Simulation summary

SnSeCNF (Pnma); optPBE-vdW (remark: doubtful); hole effective mass (harmonic mean over directions) 1.362 mₑ